{"formula": "titanium gallium nitride Ti3Ga2N", "sg": "P4132, cubic", "case": "interstitial Cl", "xc": "r2SCAN", "remark": "with one N atom pushed out of its site", "relaxation volume of one Cl interstitial [Å^3]": 25.6}
{"formula": "indium iridium oxide InIr2O6", "sg": "P21/m, monoclinic", "case": "interstitial Cl", "xc": "r2SCAN", "relaxation volume of one Cl interstitial [Å^3]": 17.7, "ΔM_tot of the cell on adding one Cl atom [μ_B]": 0.57}
{"formula": "Pd2Si", "sg": "P-62m", "case": "interstitial Cl", "xc": "r2SCAN", "relaxation volume of one Cl interstitial [Å^3]": 25.2, "ΔM_tot of the cell on adding one Cl atom [μ_B]": 0.00}
{"formula": "Zn4TeSe3", "sg": "R3m, rhombohedral", "case": "interstitial Cl", "xc": "r2SCAN+rVV10", "relaxation volume of one Cl interstitial [Å^3]": 25.5, "ΔM_tot of the cell on adding one Cl atom [μ_B]": 1}
{"formula": "Ti2InN MAX phase", "case": "interstitial Cl", "xc": "r2SCAN", "relaxation volume of one Cl interstitial [Å^3]": 29.3, "ΔM_tot of the cell on adding one Cl atom [μ_B]": 0.00}
{"formula": "Ti3SiN2", "sg": "P63/mmc, hexagonal", "case": "interstitial Cl", "xc": "r2SCAN", "relaxation volume of one Cl interstitial [Å^3]": 19.7, "ΔM_tot of the cell on adding one Cl atom [μ_B]": 0.00}
{"formula": "tantalum molybdenum carbide TaMoC", "sg": "C2/m, monoclinic", "case": "interstitial Cl", "xc": "r2SCAN", "relaxation volume of one Cl interstitial [Å^3]": 14.3, "ΔM_tot of the cell on adding one Cl atom [μ_B]": 0.00}
{"formula": "indium telluride In2Te", "sg": "P-3m1, trigonal", "case": "interstitial Cl", "xc": "r2SCAN+rVV10", "relaxation volume of one Cl interstitial [Å^3]": 56.7, "ΔM_tot of the cell on adding one Cl atom [μ_B]": 0.00}